First-principles data

optB88-vdW//rev-vdW-DF2 run on Ru(PF₃)₅* dissociation to Ru(PF₃)₄* + PF₃* on PF₃-precovered Ru(0001) (1.9 PF₃ nm⁻²), surface cell area 1.59 nm² (remark: the same calculation in rev-vdW-DF2 missed its lab check on clean surfaces' barriers; any barrier to entering the layer is left out; the saddle is mainly another motion than the bond's breaking; further bonds break past the saddle) finished: transition-state energy referenced to the vapor-phase reactant = -0.67 eV
r2SCAN+rVV10//rev-vdW-DF2 run on N₂H₄(ads) → NH₂NH(ads) + H(ads) on Rh(211) at a Cl precoverage of 5.6 nm⁻², surface cell area 1.07 nm² (remark: the same calculation in rev-vdW-DF2 missed its lab check on clean surfaces' barriers; the layer rearranges into a higher form than its reference, and a lower one may exist; any barrier to entering the layer is left out; the slab's lower magnetic state isn't used) finished: transition-state energy referenced to the vapor-phase reactant = -0.98 eV
RPBE//rev-vdW-DF2 run on SiH₂F₂(a) → SiH₂F(a) + F(a) on the Ir(100) facet (remark: it probably has a faster way to split; only an estimate, as no saddle converged; a reactant or product has no intact minimum) finished: transition-state energy referenced to the vapor-phase reactant = 0.30 eV
optB88-vdW//rev-vdW-DF2 run on MoOCl₃* → MoOCl₂* + Cl* on Mo(110) precovered with 8.0 Cl/nm², surface cell area 1.12 nm² (remark: the same calculation in rev-vdW-DF2 missed its lab check on clean surfaces' barriers; the barrier may be too high, as the path starts above the reactants' lowest state) finished: transition-state energy referenced to the vapor-phase reactant = 0.05 eV, ΔETS relative to the clean surface (gas-phase reference for both) = 5.15 eV
rev-vdW-DF2 run on reaction AlH3(N(CH3)3)* → AlH3* + N(CH3)3* on Al-terminated Al3Ta(110) precovered with 5.7 I per nm², surface cell area 1.4 nm² (remark: this method missed its lab check on clean surfaces' barriers; the surface itself rearranges; the layer rearranges into a higher form than its reference, and a lower one may exist; only an estimate, as no saddle converged) finished: transition-state energy referenced to the vapor-phase reactant = -0.48 eV